Relaxed structures from a DFT study of Cr on Si's site at the Si core of the basal 90° Shockley partial in SiC (P63mc)

They can include metastable forms and reference structures, such as a clean host or a free molecule. Learned potentials proposed many of the starting structures, and made any amorphous part.

The defect in the dipole's cell (C448CrSi447, charge -1, net moment 3 μB), relaxed in r2SCAN:
896
Lattice="19.5304 -20.1947 -1.4829 17.7455 20.1947 1.5496 0 0 12.3107" pbc="T T T"
C 7.013 -2.979 -0.083
Si 5.335 -2.253 -0.101
C 19.105 -17.97 -0.024
Si 20.9 -17.346 -0.028
C 20.984 -15.451 -0.006
C 15.69 -15.426 -0.002
Si 17.459 -14.804 -0.001
Si 22.775 -14.826 -0.001
C 17.499 -12.908 0.018
C 22.815 -12.92 0.024
Si 15.734 -12.28 0.019
Si 21.041 -12.286 0.023
Si 26.389 -12.312 0.046
C 10.429 -10.417 0.027
C 15.736 -10.398 0.036
C 21.053 -10.39 0.04
Si 13.962 -9.783 0.036
Si 19.272 -9.76 0.041
Si 24.62 -9.743 0.047
C 8.648 -7.952 0.006
Si 10.421 -7.359 0.039
C 31.818 -5.323 0.031
Si 6.936 -4.853 -0.032
Si 28.193 -4.563 0.04
C 33.742 -2.813 0.004
C 28.194 -2.581 0.019
Si 31.971 -2.147 -0.004
C 26.4 -10.394 0.05
C 13.941 -7.902 0.052
C 19.251 -7.863 0.059
C 24.619 -7.826 0.06
C 29.974 -7.824 0.052
Si 15.696 -7.261 0.06
Si 21.024 -7.228 0.062
Si 26.404 -7.17 0.061
C 10.413 -5.509 0.062
C 15.645 -5.376 0.083
C 20.97 -5.337 0.08
C 26.392 -5.248 0.071
Si 12.14 -4.821 0.084
Si 17.393 -4.728 0.085
Si 22.741 -4.688 0.083
C 12.085 -2.935 0.13
C 17.277 -2.835 0.106
C 22.624 -2.796 0.106
Si 15.482 -2.219 0.119
Si 20.798 -2.186 0.105
Si 26.261 -2.059 0.103
C 15.255 -0.334 0.146
C 20.578 -0.303 0.122
Si 18.773 0.323 0.118
Si 24.107 0.389 0.145
Si 10.322 -2.408 0.156
C 25.962 -0.183 0.209
Si 13.428 0.278 0.195
C 9.898 -0.574 0.452
C 8.31 -0.558 1.102
Si 7.891 -2.392 1.443
C 2.933 -0.317 1.418
Si 4.76 0.293 1.369
C 4.939 2.184 1.433
Si 6.778 2.769 1.44
Si 18.244 -17.333 1.519
C 23.657 -15.47 1.534
C 18.329 -15.44 1.535
Si 14.831 -14.779 1.539
Si 20.109 -14.812 1.537
Si 7.768 -7.351 1.539
C 7.781 -5.495 1.522
C 4.439 -2.875 1.45
C 31.023 -2.776 1.546
Si 2.715 -2.213 1.455
Si 34.673 -2.184 1.538
Si 29.245 -2.039 1.55
C 34.888 -0.292 1.51
C 29.722 -0.243 1.488
Si 36.685 0.333 1.513
Si 31.43 0.377 1.484
C 31.591 2.27 1.527
Si 33.355 2.878 1.529
Si 28.173 3.011 1.535
C 6.82 4.677 1.495
Si 29.945 5.442 1.55
Si 10.43 10.442 1.543
C 15.801 12.309 1.532
C 21.1 12.284 1.535
Si 17.585 12.933 1.53
Si 22.872 12.887 1.536
Si 12.244 12.975 1.53
C 17.646 14.824 1.51
C 22.91 14.764 1.513
Si 14.101 15.486 1.509
Si 19.436 15.453 1.504
C 19.557 17.35 1.474
Si 17.812 17.996 1.478
C 14.857 -12.894 1.557
C 20.152 -12.912 1.558
C 25.489 -12.944 1.577
Si 13.09 -12.276 1.557
Si 18.382 -12.284 1.56
Si 23.712 -12.293 1.568
C 13.088 -10.407 1.572
C 18.389 -10.394 1.577
C 23.726 -10.387 1.582
Si 11.313 -9.81 1.569
Si 16.613 -9.767 1.578
Si 21.943 -9.752 1.582
Si 27.292 -9.743 1.592
C 11.302 -7.946 1.578
C 16.589 -7.876 1.596
C 21.93 -7.848 1.598
C 27.298 -7.815 1.597
Si 13.054 -7.3 1.593
Si 18.352 -7.243 1.6
Si 23.71 -7.204 1.601
Si 29.082 -7.165 1.59
C 13.02 -5.425 1.619
C 18.296 -5.355 1.62
C 23.671 -5.305 1.616
C 29.099 -5.233 1.58
Si 9.543 -4.918 1.602
Si 14.753 -4.754 1.626
Si 20.055 -4.712 1.622
Si 30.936 -4.663 1.57
Si 25.454 -4.633 1.616
C 19.935 -2.82 1.64
C 25.367 -2.732 1.638
Si 18.127 -2.202 1.645
Si 23.502 -2.151 1.642
C 10.51 2.085 1.648
C 15.937 2.202 1.644
C 21.252 2.231 1.631
C 26.426 2.4 1.633
Si 12.304 2.769 1.645
Si 17.701 2.837 1.631
Si 22.993 2.877 1.63
C 12.236 4.673 1.602
C 17.614 4.727 1.605
C 22.921 4.762 1.602
C 28.175 4.871 1.558
Si 8.627 5.289 1.561
Si 14.02 5.332 1.6
Si 19.38 5.365 1.6
Si 24.667 5.43 1.591
C 8.636 7.221 1.555
C 13.991 7.24 1.577
C 19.338 7.259 1.579
C 24.642 7.302 1.577
C 29.953 7.317 1.567
Si 12.204 7.866 1.569
Si 17.559 7.88 1.576
Si 22.87 7.894 1.577
Si 28.179 7.916 1.568
C 12.207 9.779 1.551
C 17.55 9.771 1.557
C 22.856 9.767 1.562
Si 15.777 10.408 1.551
Si 21.089 10.397 1.555
Si 26.398 10.378 1.567
C 9.559 -3.087 1.666
C 14.652 -2.86 1.656
Si 12.868 -2.261 1.679
C 17.92 -0.316 1.657
C 23.257 -0.272 1.671
Si 16.107 0.309 1.675
Si 21.439 0.34 1.652
C 12.577 -0.378 1.761
Si 26.673 0.565 1.849
Si 10.706 0.185 1.891
Si 7.493 0.207 2.749
C 5.621 -0.359 2.879
Si 28.87 0.553 2.869
Si 6.936 -4.853 3.046
C 7.013 -2.979 2.995
Si 5.334 -2.253 2.977
C 32.275 -0.264 3.032
Si 2.074 0.321 2.967
C 7.686 2.106 2.969
C 2.242 2.214 2.989
Si 4.055 2.827 2.981
Si 5.93 5.334 3.035
C 20.291 14.808 3.047
Si 22.071 15.422 3.043
Si 16.78 15.466 3.046
C 16.901 17.363 3.023
C 19.106 -17.969 3.055
Si 20.901 -17.345 3.051
C 20.984 -15.45 3.072
C 15.69 -15.424 3.075
Si 17.461 -14.803 3.077
Si 22.775 -14.826 3.077
C 17.5 -12.908 3.096
C 22.815 -12.92 3.101
Si 15.735 -12.279 3.098
Si 21.041 -12.286 3.1
Si 26.389 -12.312 3.123
C 10.428 -10.416 3.105
C 15.736 -10.397 3.114
C 21.053 -10.39 3.117
C 26.4 -10.394 3.128
Si 13.962 -9.782 3.114
Si 19.272 -9.76 3.119
Si 24.62 -9.744 3.125
C 8.648 -7.951 3.084
C 13.941 -7.902 3.13
C 19.251 -7.863 3.136
C 24.617 -7.828 3.137
C 29.974 -7.824 3.13
Si 10.421 -7.359 3.117
Si 15.696 -7.261 3.138
Si 21.024 -7.229 3.14
Si 26.401 -7.171 3.138
C 10.413 -5.508 3.14
C 26.386 -5.253 3.148
C 31.818 -5.321 3.114
Si 28.185 -4.568 3.119
C 33.747 -2.815 3.085
C 28.175 -2.606 3.096
Si 31.98 -2.144 3.074
Si 34.05 0.347 3.054
C 34.211 2.24 3.067
C 29.011 2.405 3.07
Si 9.544 2.693 3.139
Si 30.769 2.942 3.065
C 9.528 4.627 3.118
C 14.935 4.71 3.144
C 20.274 4.738 3.142
C 25.542 4.836 3.135
C 30.813 4.818 3.087
Si 11.32 5.298 3.131
Si 16.709 5.354 3.139
Si 22.031 5.382 3.137
Si 27.3 5.466 3.099
C 11.31 7.221 3.11
C 16.671 7.252 3.117
C 21.995 7.269 3.118
C 27.293 7.329 3.107
Si 9.531 7.868 3.094
Si 14.885 7.873 3.113
Si 20.22 7.884 3.115
Si 25.52 7.912 3.113
C 9.537 9.79 3.083
C 14.882 9.772 3.093
C 20.207 9.768 3.097
C 25.51 9.774 3.106
Si 13.105 10.418 3.088
Si 18.438 10.404 3.092
Si 23.738 10.386 3.098
C 13.128 12.327 3.072
C 18.458 12.3 3.072
C 23.74 12.26 3.08
Si 14.921 12.945 3.069
Si 20.235 12.919 3.07
C 14.979 14.839 3.051
C 15.645 -5.376 3.16
C 20.97 -5.337 3.156
Si 12.14 -4.82 3.162
Si 17.393 -4.728 3.163
Si 22.742 -4.688 3.159
C 12.085 -2.935 3.208
C 17.277 -2.835 3.183
C 22.626 -2.795 3.177
Si 10.322 -2.408 3.234
Si 15.482 -2.22 3.196
Si 20.799 -2.185 3.178
Si 26.237 -2.07 3.189
C 15.254 -0.334 3.223
C 20.585 -0.302 3.188
Si 18.775 0.323 3.189
Si 24.063 0.371 3.238
C 13.245 2.171 3.196
C 18.605 2.216 3.172
C 23.866 2.262 3.176
Si 15.019 2.818 3.178
Si 20.358 2.851 3.165
Si 25.571 2.973 3.165
C 25.858 -0.219 3.328
Si 13.428 0.278 3.272
C 9.898 -0.574 3.53
C 8.31 -0.558 4.179
Si 4.76 0.293 4.447
C 4.439 -2.875 4.528
Si 7.892 -2.392 4.52
Si 2.715 -2.213 4.533
C 2.934 -0.317 4.497
C 29.628 -0.185 4.46
Si 31.417 0.384 4.543
C 4.939 2.185 4.511
Si 6.778 2.769 4.518
C 18.011 19.892 4.534
Si 18.242 -17.334 4.597
C 23.657 -15.47 4.612
C 18.328 -15.441 4.613
Si 14.83 -14.78 4.617
Si 20.108 -14.813 4.615
C 14.856 -12.895 4.634
C 20.151 -12.913 4.635
Si 13.089 -12.276 4.636
Si 18.381 -12.284 4.638
Si 23.712 -12.293 4.645
C 13.088 -10.407 4.65
Si 11.313 -9.81 4.647
Si 7.768 -7.351 4.617
C 7.781 -5.495 4.6
Si 30.927 -4.655 4.647
C 31.003 -2.757 4.622
Si 34.674 -2.184 4.617
Si 29.211 -2.038 4.601
C 34.894 -0.291 4.596
Si 36.688 0.333 4.595
C 31.588 2.276 4.601
Si 33.359 2.879 4.607
Si 28.167 3.021 4.618
C 6.82 4.677 4.573
C 28.176 4.872 4.63
Si 8.627 5.289 4.638
Si 29.946 5.448 4.628
C 8.636 7.221 4.632
C 29.953 7.32 4.644
Si 12.204 7.866 4.647
Si 28.178 7.918 4.647
C 12.207 9.778 4.629
C 17.55 9.771 4.634
C 22.856 9.768 4.639
Si 10.43 10.442 4.621
Si 15.777 10.408 4.629
Si 21.089 10.397 4.633
Si 26.398 10.379 4.644
C 15.801 12.309 4.611
C 21.1 12.284 4.613
Si 17.585 12.932 4.608
Si 22.872 12.887 4.614
Si 12.244 12.976 4.61
C 17.647 14.824 4.588
C 22.91 14.764 4.591
Si 14.103 15.486 4.588
Si 19.436 15.453 4.582
C 19.558 17.35 4.552
Si 17.813 17.996 4.556
C 25.489 -12.944 4.655
C 18.389 -10.394 4.655
C 23.726 -10.388 4.66
Si 16.613 -9.767 4.657
Si 21.942 -9.753 4.66
Si 27.292 -9.743 4.67
C 11.302 -7.946 4.656
C 16.589 -7.876 4.674
C 21.928 -7.85 4.676
C 27.297 -7.816 4.675
Si 13.054 -7.3 4.671
Si 18.352 -7.243 4.678
Si 23.708 -7.206 4.679
Si 29.081 -7.166 4.668
C 13.02 -5.425 4.697
C 18.296 -5.355 4.697
C 23.666 -5.309 4.694
C 29.095 -5.235 4.658
Si 9.543 -4.918 4.68
Si 14.753 -4.753 4.704
Si 20.055 -4.712 4.699
Si 25.447 -4.641 4.696
C 9.559 -3.087 4.744
C 14.652 -2.86 4.734
C 19.935 -2.82 4.715
C 25.35 -2.745 4.721
Si 18.127 -2.201 4.721
Si 23.489 -2.153 4.722
C 17.919 -0.316 4.731
Si 21.418 0.34 4.733
C 10.51 2.085 4.725
C 15.936 2.202 4.721
C 21.244 2.231 4.709
C 26.427 2.392 4.706
Si 12.304 2.769 4.723
Si 17.7 2.837 4.708
Si 22.985 2.877 4.706
C 12.237 4.673 4.68
C 17.613 4.727 4.682
C 22.918 4.763 4.679
Si 14.021 5.332 4.678
Si 19.379 5.365 4.677
Si 24.662 5.433 4.669
C 13.992 7.24 4.655
C 19.338 7.259 4.657
C 24.64 7.304 4.655
Si 17.559 7.88 4.653
Si 22.869 7.895 4.654
Si 12.869 -2.261 4.756
C 12.578 -0.378 4.838
C 23.213 -0.277 4.757
Si 16.107 0.309 4.75
Si 26.628 0.545 4.927
Si 10.706 0.185 4.969
Si 7.493 0.207 5.827
Si 28.822 0.553 5.946
C 5.622 -0.359 5.957
Si 2.075 0.321 6.046
C 7.686 2.106 6.047
C 19.103 -17.97 6.133
Si 20.899 -17.346 6.128
Si 6.936 -4.853 6.124
C 7.013 -2.979 6.072
Si 5.335 -2.253 6.055
C 32.238 -0.261 6.099
Si 34.034 0.348 6.126
C 2.242 2.214 6.067
C 34.205 2.239 6.145
C 29.002 2.401 6.141
Si 4.055 2.827 6.059
Si 30.762 2.939 6.144
Si 5.93 5.334 6.113
C 18.458 12.3 6.15
Si 14.921 12.946 6.147
Si 20.235 12.919 6.148
C 14.979 14.84 6.13
C 20.291 14.808 6.125
Si 22.071 15.422 6.121
Si 16.78 15.466 6.124
C 16.901 17.362 6.102
C 20.983 -15.451 6.15
C 15.687 -15.426 6.153
Si 17.458 -14.804 6.156
Si 22.775 -14.826 6.155
C 17.499 -12.909 6.173
C 22.815 -12.92 6.179
Si 15.734 -12.28 6.176
Si 21.04 -12.286 6.178
Si 26.389 -12.312 6.201
C 10.428 -10.418 6.183
C 15.736 -10.398 6.192
C 21.052 -10.391 6.195
C 26.399 -10.395 6.206
Si 13.962 -9.783 6.193
Si 19.272 -9.761 6.197
Si 24.619 -9.745 6.203
C 8.648 -7.952 6.162
C 13.942 -7.902 6.208
C 19.25 -7.864 6.214
C 24.616 -7.829 6.215
C 29.974 -7.824 6.208
Si 10.421 -7.359 6.194
Si 15.697 -7.26 6.216
Si 21.022 -7.23 6.217
Si 26.4 -7.173 6.216
C 10.413 -5.509 6.218
C 15.645 -5.376 6.238
C 20.967 -5.338 6.234
C 26.384 -5.256 6.226
C 31.814 -5.315 6.189
Si 12.14 -4.82 6.239
Si 17.394 -4.727 6.24
Si 22.738 -4.691 6.237
Si 28.18 -4.567 6.194
C 33.738 -2.811 6.16
C 28.166 -2.599 6.165
Si 31.966 -2.145 6.152
C 18.6 2.216 6.25
C 23.857 2.263 6.249
Si 9.545 2.693 6.216
Si 20.352 2.852 6.243
Si 25.565 2.971 6.239
C 9.528 4.627 6.196
C 14.935 4.71 6.222
C 20.272 4.739 6.219
C 25.54 4.835 6.208
C 30.81 4.816 6.164
Si 11.32 5.298 6.209
Si 16.71 5.353 6.217
Si 22.028 5.383 6.214
Si 27.299 5.463 6.178
C 11.31 7.221 6.187
C 16.671 7.252 6.195
C 21.993 7.27 6.195
C 27.293 7.327 6.184
Si 9.531 7.868 6.172
Si 14.885 7.873 6.191
Si 20.219 7.884 6.193
Si 25.519 7.912 6.19
C 9.537 9.79 6.161
C 14.882 9.772 6.171
C 20.207 9.768 6.175
C 25.511 9.775 6.184
Si 13.105 10.418 6.166
Si 18.438 10.404 6.17
Si 23.738 10.386 6.176
C 13.128 12.328 6.151
C 23.74 12.26 6.158
C 12.085 -2.935 6.286
C 17.279 -2.834 6.261
C 22.616 -2.799 6.256
Si 10.322 -2.408 6.311
Si 15.483 -2.219 6.274
Si 20.792 -2.185 6.256
Si 26.217 -2.071 6.265
C 15.256 -0.334 6.3
C 20.563 -0.303 6.266
Si 13.429 0.278 6.349
Si 18.765 0.323 6.267
Si 24.027 0.369 6.313
C 13.245 2.171 6.274
Si 15.019 2.818 6.256
C 25.805 -0.224 6.396
C 9.898 -0.574 6.607
C 8.311 -0.558 7.257
C 29.597 -0.185 7.517
Si 4.76 0.293 7.525
C 4.44 -2.875 7.606
Si 7.892 -2.392 7.598
Si 2.715 -2.213 7.611
C 2.935 -0.318 7.574
Si 31.391 0.383 7.626
C 4.939 2.184 7.589
Si 6.778 2.769 7.595
C 19.558 17.349 7.63
Si 17.813 17.997 7.635
C 18.013 19.892 7.614
Si 18.238 -17.335 7.675
C 23.657 -15.47 7.689
C 18.326 -15.442 7.691
Si 14.825 -14.785 7.696
Si 20.107 -14.813 7.693
C 14.855 -12.898 7.712
C 20.151 -12.913 7.713
C 25.488 -12.944 7.732
Si 13.088 -12.28 7.715
Si 18.381 -12.285 7.716
Si 23.712 -12.293 7.723
C 13.087 -10.409 7.727
C 18.388 -10.395 7.733
C 23.725 -10.388 7.738
Si 11.313 -9.811 7.724
Si 16.612 -9.767 7.734
Si 21.942 -9.754 7.738
Si 27.292 -9.743 7.748
C 11.303 -7.947 7.734
Si 7.768 -7.352 7.694
Si 13.054 -7.301 7.749
Si 29.08 -7.165 7.745
C 7.781 -5.495 7.677
C 29.092 -5.235 7.734
Si 30.924 -4.653 7.726
C 30.996 -2.755 7.701
Si 34.669 -2.183 7.694
Si 29.201 -2.035 7.672
C 34.881 -0.291 7.668
Si 36.682 0.333 7.67
C 31.581 2.273 7.677
Si 33.352 2.877 7.686
Si 28.16 3.01 7.7
C 6.82 4.677 7.65
C 28.174 4.865 7.707
Si 8.627 5.289 7.716
Si 24.661 5.435 7.744
Si 29.944 5.443 7.708
C 8.636 7.221 7.71
C 13.992 7.24 7.732
C 19.338 7.259 7.735
C 24.64 7.305 7.731
C 29.952 7.316 7.722
Si 12.204 7.866 7.724
Si 17.559 7.88 7.731
Si 22.868 7.895 7.732
Si 28.178 7.916 7.725
C 12.207 9.778 7.706
C 17.55 9.771 7.712
C 22.855 9.768 7.717
Si 10.43 10.442 7.699
Si 15.777 10.408 7.707
Si 21.089 10.397 7.711
Si 26.398 10.378 7.722
C 15.801 12.309 7.689
C 21.1 12.284 7.69
Si 17.585 12.933 7.685
Si 22.872 12.887 7.691
Si 12.243 12.978 7.687
C 17.647 14.824 7.666
C 22.91 14.764 7.668
Si 14.1 15.488 7.665
Si 19.436 15.453 7.66
C 16.589 -7.876 7.752
C 21.928 -7.85 7.753
C 27.296 -7.817 7.753
Si 18.352 -7.243 7.756
Si 23.706 -7.207 7.757
C 13.02 -5.425 7.774
C 18.296 -5.355 7.775
C 23.663 -5.31 7.772
Si 9.543 -4.919 7.758
Si 14.753 -4.753 7.782
Si 20.055 -4.712 7.778
Si 25.443 -4.644 7.772
C 9.559 -3.088 7.822
C 14.653 -2.86 7.812
C 19.935 -2.819 7.797
C 25.34 -2.751 7.795
Si 12.869 -2.261 7.834
Si 18.127 -2.2 7.801
Si 23.479 -2.152 7.799
C 17.919 -0.315 7.814
C 23.176 -0.279 7.828
Si 16.107 0.309 7.83
Si 21.399 0.339 7.808
C 10.51 2.085 7.803
C 15.936 2.202 7.8
C 21.238 2.232 7.784
C 26.418 2.39 7.774
Si 12.304 2.769 7.8
Si 17.7 2.837 7.787
Si 22.978 2.88 7.78
C 12.237 4.672 7.758
C 17.613 4.726 7.761
C 22.915 4.765 7.755
Si 14.021 5.332 7.755
Si 19.379 5.365 7.756
C 12.578 -0.378 7.916
Si 10.706 0.185 8.046
Si 26.595 0.532 7.969
Si 7.493 0.207 8.905
C 5.622 -0.359 9.034
C 7.013 -2.979 9.15
Si 5.335 -2.253 9.132
Si 2.073 0.321 9.122
Si 28.783 0.525 9.057
C 7.686 2.106 9.124
C 2.242 2.213 9.144
Si 4.055 2.827 9.136
C 19.103 -17.97 9.209
Si 20.899 -17.346 9.205
C 20.983 -15.451 9.228
C 15.685 -15.428 9.231
Si 17.457 -14.805 9.233
Si 22.775 -14.826 9.232
C 8.649 -7.953 9.239
Si 6.936 -4.853 9.202
C 33.737 -2.81 9.236
C 28.155 -2.606 9.236
Si 31.964 -2.141 9.231
C 32.23 -0.259 9.178
Si 34.024 0.348 9.203
C 34.201 2.239 9.223
C 28.995 2.382 9.216
Si 30.75 2.929 9.224
C 30.807 4.809 9.242
Si 5.93 5.334 9.191
Si 9.531 7.868 9.25
C 9.537 9.79 9.238
C 14.882 9.772 9.249
Si 13.105 10.418 9.243
Si 18.439 10.404 9.248
C 13.128 12.328 9.227
C 18.459 12.3 9.227
C 23.74 12.259 9.235
Si 14.921 12.946 9.224
Si 20.235 12.919 9.225
C 14.978 14.841 9.206
C 20.291 14.808 9.203
Si 22.071 15.422 9.199
Si 16.779 15.467 9.201
C 16.898 17.364 9.178
C 17.498 -12.91 9.251
C 22.815 -12.92 9.257
Si 15.733 -12.282 9.254
Si 21.041 -12.286 9.256
Si 26.389 -12.312 9.279
C 10.429 -10.418 9.26
C 15.736 -10.399 9.269
C 21.052 -10.39 9.273
C 26.399 -10.395 9.284
Si 13.962 -9.783 9.27
Si 19.272 -9.76 9.275
Si 24.619 -9.745 9.28
C 13.942 -7.902 9.286
C 19.251 -7.863 9.292
C 24.615 -7.829 9.293
C 29.974 -7.823 9.285
Si 10.421 -7.359 9.272
Si 15.696 -7.261 9.293
Si 21.023 -7.229 9.295
Si 26.399 -7.173 9.294
C 10.413 -5.509 9.295
C 15.645 -5.376 9.316
C 20.969 -5.337 9.313
C 26.381 -5.256 9.304
C 31.815 -5.318 9.264
Si 12.14 -4.821 9.317
Si 17.393 -4.727 9.319
Si 22.74 -4.688 9.317
Si 28.175 -4.569 9.268
C 17.278 -2.835 9.339
C 22.622 -2.795 9.341
Si 20.795 -2.183 9.339
Si 26.21 -2.068 9.33
C 18.602 2.216 9.33
C 23.849 2.264 9.319
Si 9.545 2.693 9.294
Si 15.019 2.818 9.334
Si 20.356 2.852 9.323
Si 25.555 2.981 9.304
C 9.528 4.627 9.273
C 14.935 4.71 9.3
C 20.274 4.739 9.299
C 25.537 4.841 9.28
Si 11.32 5.298 9.287
Si 16.71 5.353 9.295
Si 22.031 5.382 9.293
Si 27.302 5.455 9.259
C 11.31 7.221 9.265
C 16.671 7.252 9.273
C 21.995 7.269 9.274
C 27.294 7.322 9.262
Si 14.885 7.873 9.268
Si 20.22 7.884 9.271
Si 25.521 7.909 9.268
C 20.207 9.768 9.253
C 25.511 9.772 9.262
Si 23.739 10.385 9.254
C 12.085 -2.935 9.363
Si 10.322 -2.408 9.389
Si 15.483 -2.219 9.352
C 15.255 -0.334 9.379
C 20.573 -0.301 9.357
C 25.741 -0.235 9.416
Si 13.428 0.278 9.428
Si 18.77 0.323 9.352
Si 24 0.371 9.369
C 13.245 2.171 9.352
C 9.898 -0.574 9.685
C 8.311 -0.558 10.335
C 29.634 -0.24 10.525
Si 4.76 0.293 10.602
C 4.439 -2.875 10.683
Si 7.892 -2.392 10.676
Si 2.715 -2.213 10.688
Si 29.215 -2.048 10.726
C 2.934 -0.318 10.651
C 34.882 -0.292 10.742
Si 36.681 0.332 10.746
Si 31.376 0.386 10.719
C 4.939 2.184 10.666
Si 6.778 2.769 10.673
C 6.82 4.677 10.728
C 17.646 14.825 10.743
C 22.91 14.764 10.746
Si 14.099 15.489 10.742
Si 19.436 15.453 10.737
C 19.557 17.35 10.707
Si 17.812 17.996 10.711
C 18.01 19.892 10.689
Si 18.24 -17.335 10.751
C 23.657 -15.47 10.767
C 18.328 -15.442 10.768
Si 14.822 -14.789 10.773
Si 20.108 -14.813 10.77
C 14.855 -12.9 10.79
C 20.151 -12.913 10.791
C 25.489 -12.944 10.81
Si 13.089 -12.279 10.79
Si 18.381 -12.285 10.793
Si 23.712 -12.293 10.801
C 13.087 -10.409 10.804
C 18.389 -10.394 10.81
C 23.726 -10.387 10.816
Si 11.313 -9.811 10.802
Si 16.612 -9.767 10.811
Si 21.943 -9.753 10.816
Si 27.292 -9.743 10.826
C 11.302 -7.947 10.811
C 16.589 -7.876 10.829
C 21.93 -7.848 10.831
C 27.297 -7.816 10.83
Si 7.768 -7.352 10.772
Si 13.054 -7.301 10.826
Si 18.352 -7.243 10.834
Si 23.709 -7.204 10.834
Si 29.081 -7.164 10.822
C 7.781 -5.495 10.755
C 29.095 -5.232 10.81
Si 9.543 -4.919 10.835
Si 30.93 -4.659 10.802
C 31.007 -2.768 10.778
Si 34.67 -2.184 10.77
C 31.575 2.271 10.759
C 26.4 2.408 10.834
Si 33.345 2.875 10.765
Si 28.162 2.968 10.79
C 12.236 4.672 10.835
C 17.614 4.727 10.839
C 22.92 4.763 10.835
C 28.174 4.848 10.786
Si 8.627 5.289 10.794
Si 14.021 5.332 10.833
Si 19.38 5.365 10.834
Si 24.666 5.43 10.825
Si 29.94 5.433 10.788
C 8.636 7.221 10.788
C 13.991 7.24 10.81
C 19.339 7.259 10.813
C 24.642 7.302 10.811
C 29.952 7.311 10.8
Si 12.204 7.866 10.802
Si 17.559 7.88 10.809
Si 22.87 7.894 10.81
Si 28.179 7.914 10.802
C 12.206 9.778 10.784
C 17.551 9.771 10.79
C 22.856 9.767 10.795
Si 10.43 10.442 10.777
Si 15.777 10.408 10.784
Si 21.09 10.397 10.789
Si 26.398 10.377 10.8
C 15.801 12.309 10.765
C 21.1 12.284 10.768
Si 17.585 12.933 10.763
Si 22.872 12.886 10.769
Si 12.243 12.977 10.763
C 13.02 -5.426 10.852
C 18.296 -5.355 10.853
C 23.669 -5.306 10.851
Si 14.753 -4.753 10.859
Si 20.055 -4.712 10.856
Si 25.451 -4.636 10.853
C 9.559 -3.088 10.899
C 14.652 -2.86 10.889
C 19.935 -2.82 10.875
C 25.359 -2.735 10.883
Si 12.869 -2.261 10.912
Si 18.127 -2.201 10.879
Si 23.494 -2.148 10.883
C 17.919 -0.316 10.893
C 23.224 -0.272 10.929
Si 16.107 0.309 10.909
Si 21.424 0.34 10.901
Si 26.606 0.55 10.872
C 10.51 2.085 10.881
C 15.937 2.202 10.878
C 21.248 2.231 10.866
Si 12.304 2.769 10.878
Si 17.701 2.837 10.866
Si 22.988 2.878 10.86
C 12.578 -0.378 10.994
Si 10.706 0.185 11.124
Si 7.493 0.207 11.982
C 5.621 -0.359 12.112
Si 2.073 0.321 12.199
Cr 28.682 0.339 12.157
C 7.686 2.106 12.202
C 2.242 2.213 12.221
Si 4.055 2.827 12.213
C 32.245 -0.265 12.252
Si 34.032 0.346 12.278
C 34.204 2.238 12.298
C 28.979 2.368 12.316
Si 30.728 2.906 12.307
C 30.806 4.801 12.322
Si 5.93 5.334 12.268
Si 27.306 5.457 12.331
C 11.31 7.221 12.342
C 27.295 7.324 12.338
Si 9.531 7.868 12.327
Si 14.885 7.873 12.346
Si 20.22 7.883 12.349
Si 25.522 7.909 12.346
C 9.537 9.79 12.316
C 14.882 9.772 12.326
C 20.207 9.768 12.33
C 25.511 9.772 12.34
Si 13.105 10.418 12.32
Si 18.439 10.404 12.325
Si 23.739 10.385 12.331
C 13.128 12.327 12.304
C 18.458 12.3 12.305
C 23.74 12.259 12.313
Si 14.92 12.946 12.301
Si 20.235 12.919 12.303
C 14.978 14.84 12.283
C 20.291 14.808 12.281
Si 22.071 15.422 12.276
Si 16.779 15.467 12.278
C 16.899 17.363 12.255
C 13.245 2.171 12.429
C 18.605 2.216 12.407
C 23.87 2.267 12.405
Si 9.544 2.693 12.372
Si 15.019 2.818 12.412
Si 20.359 2.852 12.401
Si 25.577 2.969 12.389
C 9.528 4.627 12.351
C 14.935 4.71 12.378
C 20.275 4.739 12.376
C 25.546 4.833 12.366
Si 11.32 5.298 12.364
Si 16.71 5.354 12.373
Si 22.032 5.381 12.371
C 16.671 7.252 12.351
C 21.995 7.268 12.352
C 18.01 19.892 13.765
